First-principles data

Formula & Symmetry & System & Method & Remark & net unpaired spin inside the atomic Voronoi polyhedron [electrons] \\
\hline
4H-carborundum & - & $\mathrm{Cl_{C}}$–$\mathrm{B_{C}}$ pair, 4H polytype, charge -1, spin 1/2, on the hexagonal site of C and the quasi-cubic site of C, about C1 symmetry, nucleus: Si with 4 C at 1.89 to 1.90 Å and 1 Si at 2.65 Å, 2.65 Å from the atom with the most spin & PBEsol on HSE06 geometries & - & 0.052 \\
polar orthorhombic hafnium(IV) oxide & Pca2$_1$ & point defect $\mathrm{Sc_{Hf}}$, charge 0, spin 1/2, about C1 symmetry, nucleus: Hf with 7 O at 2.03 to 2.24 Å, 2.24 Å from the atom with the most spin & DD-PBE0 on HSE06 geometries & a lower, rearranged state exists; the electron may be partly the host's own & -0.009 \\